DFT results

[DFT-PBEsol] B2 TiRu (Pm-3m), In substituting for Ti, 1 in 16: density of states N(E) averaged over approximately E_F ± 0.4 eV = 0.276 states/eV per atom
[DFT-HSE06] Zr-Co-Sn compound Zr2Co2Sn (Cmmm, No. 65), (100) slab, 7.7 Å thin film: computed band gap E_g = 0.0 eV
[rVV10] Hf2Sn2S3Se5 (P3m1, No. 156), neutral hafnium self-interstitial, 36-atom host supercell, chemical potentials taken from the elemental phases (remark: doubtful: it includes the strain energy of another functional's geometry): E_f = -2.2 eV
[WC] Ti-W compound TiW2 (I4/mmm, No. 139), (001) slab, 4.7 Å thin film (remark: doubtful: it includes the strain energy of another functional's geometry): surface energy = 4.1 J m⁻²
[HSE12s] LaVN2 (lanthanum vanadium nitride) (P3121, No. 152), (10-10) slab, 11.2 Å thin film (remark: doubtful: it includes the strain energy of another functional's geometry): surface energy = 0.7 J m⁻²
[DFT-r2SCAN] Zn3Cd3SnGe5As12 (P1, No. 1): ZnCdGe2As4–ZnCdSn2As4 mixing energy (P1 endmembers as reference) = 2.808 meV atom⁻¹
[rev-vdW-DF2] Ti6SiC2F6 (P-31m): formation enthalpy = -2.0 eV per atom
[CHGNet 0.3.0+D3(BJ) (machine-learned potential)] HfZrMo2O10 (hafnium zirconium molybdenum oxide) (P-1, No. 2) (remark: doubtful: the cell and its end members may not have kept one structure): ZrMoO5–HfMoO5 mixing energy (C2/c endmembers as reference) = -0.343 meV atom⁻¹
[rMGGAC] Ga5PSb4 (I-4, No. 82), neutral antimony antisite on the phosphorus site, cell size N_atoms = 40: computed largest energy gap near the Fermi level = 1.375 eV, computed HOMO-LUMO energy gap ΔE_HL = 1.375 eV
[DFT-PBEsol] AgAuIn2O4 (silver gold indium oxide) (P2/m, No. 10): conduction-band effective mass = 0.66 m0
[SevenNet-0 (machine-learned potential)] Sr-Pt-Zn compound Sr2PtZn (P21/m, No. 11): G_H = 11.72 GPa, Hill-averaged Young's modulus = 31.55 GPa, Poisson's ratio ν_H in the Hill approximation = 0.346, polycrystalline longitudinal sound velocity = 2.821 km/s, speed of sound (shear waves, polycrystal) = 1.370 km/s, Θ_D (elastic) = 149.2 K
[DFT-PBEsol] La3Ga3Ge (lanthanum gallium germanide) (Imm2, No. 44), (010) slab, 6.6 Å thin film: surface energy = 1.2 J m⁻²